When Sc2InN3 (P-3m1) is calculated with PET-MAD-S 1.6 (machine-learned potential), the heat of formation is -1.46 eV per atom.
We ran PET-OMAD-S (machine-learned potential) on TiWN2 (P-6m2) and found that its heat of formation is -1.21 eV per atom.
We ran PBEsol on Ni₃Cu₃Sn₂ (P-6m2, No. 187) and found that its heat of formation is -0.12 eV per atom.
We ran LDA on YAg₂Sn (Fm-3m, No. 225) and found that its heat of formation is -0.44 eV per atom.